Simulation summary

We ran rev-vdW-DF2 on cubic RuAl (P2₁3) and found that its density of states within about 0.2 eV of the Fermi level is 0.736 states/eV per atom.